First-principles data

| formula | symmetry | case | theory | signed HSE06+SOC energy gap of the underlying bands (negative = overlap) [eV] |
|---|---|---|---|---|
| kesterite-type Ag2ZnGeS4 | - | temperature: 600, bands: hse06, doping: 19 | r2SCAN's bands fitted to HSE06's (with spin-orbit coupling) | 2.17 |
| tetragonal O1 Te1 Th1 | P4/nmm | temperature: 600, bands: hse06, doping: 20 | r2SCAN's bands fitted to HSE06's (with spin-orbit coupling) | 0.15 |
| sanmartinite (ZnWO4) | - | temperature: 900, bands: hse06, doping: 19 | r2SCAN's bands fitted to HSE06's (with spin-orbit coupling) | 4.52 |
| Ge4SeS3 | P-1 | temperature: 600, bands: hse06, doping: 19 | r2SCAN's bands fitted to HSE06's (with spin-orbit coupling) | 1.60 |
| Ga4SnSb2Te | I-42m | temperature: 600, bands: hse06, doping: 19 | r2SCAN's bands fitted to HSE06's (with spin-orbit coupling) | 0.61 |